{"compound": "methylated amorphous SiO2 (a model of SiOCH), with 2.8 Si-CH3 and 1.4 OH per nm²", "system": "tris(tert-butoxy)(hydroxy)silane adsorbed, 1.45 nm² cell", "method": "transition-state theory on HSE06-D3(BJ)//r²SCAN+rVV10", "remark": "not checked against measurements; one patch of a glass that a learned potential made; the slab may have a lower form", "Arrhenius E_des for intact molecular desorption at 250 °C [eV]": 1.09, "log10 of the molecular desorption rate constant in s⁻¹ at 150 °C": 7.0, "log10 of the molecular desorption rate constant in s⁻¹ at 250 °C": 9.5, "log10 of the molecular desorption rate constant in s⁻¹ at 350 °C": 11.2, "log10 of the molecular desorption rate constant in s⁻¹ at 450 °C": 12.3}
{"compound": "a-Al₂O₃ slab with 7.2 surface OH per nm²", "system": "MoOCl4 adsorbed, lateral cell area: 1.11 nm²", "method": "transition-state theory on rev-vdW-DF2//r²SCAN+rVV10", "remark": "not checked against measurements; includes a surface proton's move; one patch of a glass that a learned potential made; the slab has a lower form", "Arrhenius E_des for intact molecular desorption at 250 °C [eV]": 1.17, "log10 of the molecular desorption rate constant in s⁻¹ at 150 °C": 3.8, "log10 of the molecular desorption rate constant in s⁻¹ at 250 °C": 6.5, "log10 of the molecular desorption rate constant in s⁻¹ at 350 °C": 8.3, "log10 of the molecular desorption rate constant in s⁻¹ at 450 °C": 9.6}
{"compound": "bare (110) face of tungsten", "system": "aniline adsorbed, lateral cell area: 1.13 nm²", "method": "transition-state theory on optB88-vdW//r²SCAN+rVV10", "remark": "not checked against measurements", "Arrhenius E_des for intact molecular desorption at 250 °C [eV]": 2.92, "log10 of the molecular desorption rate constant in s⁻¹ at 150 °C": -15.3, "log10 of the molecular desorption rate constant in s⁻¹ at 250 °C": -8.7, "log10 of the molecular desorption rate constant in s⁻¹ at 350 °C": -4.2, "log10 of the molecular desorption rate constant in s⁻¹ at 450 °C": -0.9}
{"compound": "bare Ru(0001)", "system": "RuO4 adsorbed on a full inhibitor layer of 2,2,6,6-tetramethyl-3,5-heptanedione (enol) (bound by Hthd → C11H19O2* + ½ H2; 1.9 per nm²), less one molecule per cell,, 1.57 nm² cell", "method": "transition-state theory on rev-vdW-DF2//r²SCAN+rVV10", "remark": "not checked against measurements; the adsorbed precursor has a lower state, perhaps behind a barrier; with estimated vibrations", "Arrhenius E_des for intact molecular desorption at 250 °C [eV]": 4.30, "log10 of the molecular desorption rate constant in s⁻¹ at 150 °C": -33.6, "log10 of the molecular desorption rate constant in s⁻¹ at 250 °C": -23.7, "log10 of the molecular desorption rate constant in s⁻¹ at 350 °C": -17.1}
{"compound": "amorphous Si3N4 with 4.3 NH2 and 4.3 NH per nm²", "system": "dicarbonyl(methylcyclopentadienyl)(nitrosyl)molybdenum adsorbed on a full inhibitor layer of acetic acid (bound by AcOH + NH2* → C2H3O2* + NH3; 4.3 per nm²), 1.16 nm² cell", "method": "transition-state theory on r²SCAN+rVV10", "remark": "not checked against measurements; one patch of a glass that a learned potential made; the slab has a lower form; with estimated vibrations", "Arrhenius E_des for intact molecular desorption at 250 °C [eV]": 0.77, "log10 of the prefactor of molecular desorption in s⁻¹ at 250 °C": 17.9, "log10 of the molecular desorption rate constant in s⁻¹ at 150 °C": 8.7, "log10 of the molecular desorption rate constant in s⁻¹ at 250 °C": 10.5, "log10 of the molecular desorption rate constant in s⁻¹ at 350 °C": 11.6}
{"compound": "clean TiN (100) facet", "system": "bis(tert-butylimido)bis(dimethylamido)molybdenum adsorbed on a full inhibitor layer of acetic acid (bound by AcOH → C2H3O2* + ½ H2; 5.6 per nm²), less one molecule per cell,, lateral cell area: 1.78 nm²", "method": "transition-state theory on r²SCAN+rVV10", "remark": "not checked against measurements; with estimated vibrations", "Arrhenius E_des for intact molecular desorption at 250 °C [eV]": 1.02, "log10 of the prefactor of molecular desorption in s⁻¹ at 250 °C": 19.7, "log10 of the molecular desorption rate constant in s⁻¹ at 150 °C": 7.5, "log10 of the molecular desorption rate constant in s⁻¹ at 250 °C": 9.8, "log10 of the molecular desorption rate constant in s⁻¹ at 350 °C": 11.4}
{"compound": "bare Mo(110)", "system": "MoCl5 adsorbed on a full inhibitor layer of pyrrole (bound by pyrrole → C4H4N* + ½ H2; 4.6 per nm²), less one molecule per cell,, 1.54 nm² cell", "method": "transition-state theory on r²SCAN+rVV10", "remark": "not checked against measurements; the inhibitors move aside, over an unknown barrier; with estimated vibrations", "Arrhenius E_des for intact molecular desorption at 400 °C [eV]": 3.54, "log10 of the prefactor of molecular desorption in s⁻¹ at 400 °C": 18.1, "log10 of the molecular desorption rate constant in s⁻¹ at 250 °C": -16.0, "log10 of the molecular desorption rate constant in s⁻¹ at 400 °C": -8.4, "log10 of the molecular desorption rate constant in s⁻¹ at 550 °C": -3.6}
{"compound": "a-HfO₂ slab with 6.7 surface OH per nm²", "system": "benzotriazole adsorbed, lateral cell area: 1.19 nm²", "method": "transition-state theory on optB88-vdW//r²SCAN+rVV10", "remark": "not checked against measurements; one patch of a glass that a learned potential made", "Arrhenius E_des for intact molecular desorption at 250 °C [eV]": 1.50, "log10 of the molecular desorption rate constant in s⁻¹ at 150 °C": 0.5, "log10 of the molecular desorption rate constant in s⁻¹ at 250 °C": 4.0, "log10 of the molecular desorption rate constant in s⁻¹ at 350 °C": 6.3, "log10 of the molecular desorption rate constant in s⁻¹ at 450 °C": 8.0}